First-principles data

RuPt₅(110) (space group P4/mmm, No. 123), 3.9 Å film
functional: HSE06
remark: doubtful: it includes the strain energy of another functional's geometry
surface energy: 2.19 J/m^2

B₂NP(100) (space group P4̄m2, No. 115), 13.0 Å film
functional: BEEF-vdW
surface energy: 1.16 J/m^2

Fr2Te3 (space group Cmc21), (110) surface, 20.8 Å film
functional: HSE06
surface energy: 0.10 J/m^2

Al4PAs3 (space group P3m1), (11-20) surface, 9.9 Å film
functional: r2SCAN+rVV10
surface energy: 0.93 J/m^2

Cd2Hg3S2Te3 (space group R3m), (11-20) surface, 4.4 Å film
functional: SCAN+rVV10
remark: doubtful: it includes the strain energy of another functional's geometry
surface energy: 0.22 J/m^2

Ca₃Pt₄Ga₂(110) (space group C2/m, No. 12), 7.8 Å film
functional: r2SCAN
surface energy: 1.09 J/m^2

Li₂MnTeO₆(100) (space group C2, No. 5), 4.7 Å film
functional: HISS
remark: doubtful: it includes the strain energy of another functional's geometry
surface energy: 0.99 J/m^2

CaYSeS(112̄0) (space group R3m, No. 160), 4.0 Å film
functional: HISS
remark: doubtful: it includes the strain energy of another functional's geometry
surface energy: 0.93 J/m^2

NbPdSi(010) (space group Pnma, No. 62), 7.5 Å film
functional: r2SCAN+D3(BJ)-ATM
surface energy: 2.72 J/m^2

Na2Li2IrO4 (space group C2/m), (001) surface, 12.0 Å film
functional: r2SCAN+rVV10
remark: doubtful: it includes the strain energy of another functional's geometry
surface energy: 0.56 J/m^2

LaScO₃(001) (space group P2₁/m, No. 11), 19.2 Å film
functional: PBEsol
surface energy: 0.63 J/m^2

alpha-Cu₂V₂O₇(010), 5.1 Å film
functional: MACE-MPA-0 (machine-learned potential)
remark: not the ground state
surface energy: 0.17 J/m^2